compound & space group & case & method & result \\
\hline
C₃H₉ISn & P2₁/m & under 3 GPa pressure & r2SCAN+D3(BJ) & minimum optical phonon frequency ω_min at the Γ point (imaginary modes negative) -162.3 cm-1 \\
MgHg5Te6 & P3m1 & +0.5% uniaxial strain along [11-20] & r2SCAN & average transverse strain -0.180 % \\